crystal; space group; method; shear modulus [GPa]; Young's modulus (Y) [GPa]; Poisson's ratio; density [g/cm3]; bulk modulus of elasticity [GPa]; Ranganathan–Ostoja-Starzewski anisotropy index
WPd6Ga intermetallic; P4/mmm; r2SCAN; 80.5; 213; 0.32; 12.5; 200; 0.30
Hf3ZrBi2As2 (hafnium zirconium bismuth arsenide); P3m1; r2SCAN; 59.7; 152; 0.27; 11; 111; 1.0
Ba3Nb2S7 (barium niobium sulfide); I4/mmm; r²SCAN+rVV10; 38.0; 97.8; 0.29; 4.62; 76.7; 0.46
Rb2Sc4O7; P-31m; r2SCAN; 51.7; 134; 0.29; 4.05; 107; 0.47
ZrTiCu2Sn4 intermetallic; P4mm; r2SCAN; 42.3; 111; 0.31; 7.95; 99.8; 0.22
Zr3PdPt2Al3 intermetallic; P-62m; r2SCAN; 71.5; 187; 0.31; 8.86; 160; 0.70
ZrTi2Pd4As4 (zirconium titanium palladium arsenide); Pm; r2SCAN; 51.4; 137; 0.33; 7.96; 133; 0.32
Ni2CuGe4 (nickel copper germanide); R-3m; r2SCAN; 47.5; 126; 0.33; 7.57; 121; 0.24
VPd2Pt3; P21/m; r2SCAN; 91.3; 242; 0.32; 15.9; 227; 0.54
MgAl4S7; Pmn21; r2SCAN; 19.8; 47.7; 0.21; 2.07; 26.8; 0.76
YZrO3 (yttrium zirconium oxide); C2; r2SCAN; 80.7; 209; 0.29; 5.48; 168; 0.02
ScNbGe (scandium niobium germanide); I4/mmm; r2SCAN; 38.9; 105; 0.35; 6.18; 119; 20